Calculated properties

* SrLa<sub>3</sub>Rh<sub>8</sub> (#160), Sr<sub>La</sub><sup>×</sup> (next to 1 La, 12 Rh and 3 Sr), supercell of 36 atoms: HISS density of states N(E) averaged over approximately E<sub>F</sub> ± 0.4 eV 0.446 states/eV per atom
* Sr<sub>6</sub>AgIn (#12), V<sub>Ag</sub><sup>×</sup>, supercell of 32 atoms: PBEsol density of states N(E) averaged over approximately E<sub>F</sub> ± 0.4 eV 1.016 states/eV per atom
* ordered Hf<sub>0.5</sub>Ti<sub>1.5</sub>C (#194), H<sub>i</sub><sup>×</sup>, supercell of 48 atoms: PBEsol density of states N(E) averaged over approximately E<sub>F</sub> ± 0.4 eV 0.611 states/eV per atom
* Ca2Au3Zn4Sn (C222), Ni substituting for Au (8-fold site), 1 in 9: PBEsol density of states N(E) averaged over approximately E<sub>F</sub> ± 0.4 eV 0.418 states/eV per atom
* MoCu (P4/mmm), W substituting for Mo, 1 in 16: PBEsol density of states N(E) averaged over approximately E<sub>F</sub> ± 0.4 eV 0.663 states/eV per atom
* W<sub>2</sub>Ru<sub>3</sub>Ir<sub>3</sub> (#187), Mo<sub>W</sub> (site 1 of 2), 1 out of 6: HISS density of states N(E) averaged over approximately E<sub>F</sub> ± 0.4 eV 0.289 states/eV per atom
* CuIn<sub>2</sub> (#142): r²SCAN density of states N(E) averaged over approximately E<sub>F</sub> ± 0.4 eV 0.283 states/eV per atom
* VPt<sub>3</sub>Te<sub>8</sub> (#164), v<sub>Pt</sub><sup>×</sup> (site 2 of 2), supercell of 36 atoms: rVV10 density of states N(E) averaged over approximately E<sub>F</sub> ± 0.4 eV 0.617 states/eV per atom, degree of spin polarisation around E<sub>F</sub> 33.62 %, total magnetization of the cell 4.766 μ_B, largest on-site spin moment 1.853 μ_B